Boltzmann equation in r²SCAN run on CsLuCdTe3 [Cmcm] finished: r2SCAN BTE coherent share of κ_lat at 300 K = 7.86 %, κph anisotropy ratio (max/min, 300 K, r2SCAN-BTE) = 4.07, smallest principal value of the lattice thermal conductivity tensor at 300 K from the Boltzmann transport equation with r²SCAN = 0.33 W/(m K), average frequency-normalised phonon linewidth at 300 K (Boltzmann transport, r2SCAN) = 2.47 %, average κL (r2SCAN, 300 K) = 0.835 W/(m K)
Boltzmann equation in r²SCAN run on W5N6 [P6_3/mcm, No. 193] finished: r2SCAN BTE coherent share of κ_lat at 300 K = 1.38 %, average frequency-normalised phonon linewidth at 300 K (Boltzmann transport, r2SCAN) = 0.24 %
Boltzmann equation in r²SCAN run on CuHg2BSe4 [I-4, No. 82] finished: r2SCAN BTE coherent share of κ_lat at 300 K = 15.00 %, mean fractional phonon linewidth ⟨Γ/ω⟩ at T = 300 K from r²SCAN = 4.5 %
Boltzmann equation in r²SCAN+rVV10 run on Ag2ZnSiTe4 [I-42m] finished: r2SCAN BTE coherent share of κ_lat at 300 K = 8.78 %, κph anisotropy ratio (max/min, 300 K, r2SCAN-BTE) = 1.51, smallest principal value of the lattice thermal conductivity tensor at 300 K from the Boltzmann transport equation with r²SCAN = 0.91 W/(m K), average frequency-normalised phonon linewidth at 300 K (Boltzmann transport, r2SCAN) = 4.06 %, BTE-calculated mean phonon thermal conductivity κph at 300 K using the r²SCAN functional = 1.22 W/(m K)